Task: estimate the GGA-PBEsol result for TaRuSi (Ima2) (+2% biaxial strain in the (001) plane, other dimensions held).
Answer: calculated band gap Eg 0.00 eV
As measured, unstrained TaRuSi (oI36, Ima2) has a band gap of 0 eV (a metal, no gap).